{"compound": "Ca3ZnAl3Ge2", "space_group": "P-62m", "system": "(10-10) surface, 6.0 Å film", "method": "r2SCAN", "density of states within about 0.2 eV of the Fermi level [states/eV per atom]": 0.829}
{"compound": "FeSn3Sr", "space_group": "Fmm2, no. 42", "method": "PBEsol", "net moment [μB/atom]": 0.24}